Ca3Ag6Sn4Si2 (C2/m)
functional: HISS
remark: doubtful: it includes the strain energy of another functional's geometry
energy of mixing from CaAg2Si2 and CaAg2Sn2 in the I4/mmm structure: 21.37 meV/atom